Simulation summary

Compound & Space group & System & Functional & Remark & Effective mass of electrons [m₀] \\
\hline
SrAl$_2$P$_2$ & P6$_3$/mmc & - & DFT (r2SCAN) & - & 0.41 \\
ThZrTiO6 & Cm & +1.6% uniaxial strain along [100], other dimensions held & hybrid DFT (HSE06) & doubtful & 3.20 \\
KRb5Cu2Br4 & C2/m & on the lattice of KRb5Au2Br4 & DFT (r2SCAN) & doubtful & 0.77 \\
C$_9$H$_6$FNO$_3$Se & P$\bar{1}$ & in the C$_9$H$_6$FNO$_3$S lattice & HSE12s & - & 2.92 \\